Cs1 In4 Se3 (No. 123) | r²SCAN | electronic density of states at the Fermi level N(EF) 0.354 states/eV per atom
Ba2 Hf3 O9 Sr1 (No. 123) | GGA-PBE | calculated density 7.853 g/cm³ | mean nearest-neighbour (NN) spacing 2.259 angstrom | lattice constant a 4.187 angstrom | average first-shell bond length around the Hf site 2.092 angstrom
Al2 Ba1 O6 Zr1 (No. 123) | HSE | calculated E_gap 3.05 eV
In1 Pd1 Si1 (No. 107), on the lattice of AuInSi | PW91 | electronic DOS in a window of about ±0.2 eV centered on the Fermi energy 0.432 states/eV per atom | average band velocity magnitude at EF 8.501 10⁵ m/s
Ca2AsCl (P3m1) | PBE+D3 (remark: doubtful) | mh* (harmonic average over directions) 0.992 m_0
Ti10FeSb5 (I422) | GGA-PBE | mean atomic volume 18.0 A^3/atom
ordered Hf0.5Zr0.5As2 (No. 31), -3% biaxial strain in the (100) plane | MACE-MPA-0 (machine-learned potential) | mean atomic volume 18.3 A^3/atom
zinc blende gallium(III) antimonide | WC | mean atomic volume 29.2 A^3/atom